Calculated properties

Compound  Space group  Method  Remark  Energy of mixing from Al2Se2Te and Al2S2Te in the I41md structure [meV/atom]
Al₂SeSTe  Cc  WC  doubtful: it includes the strain energy of another functional's geometry  0.155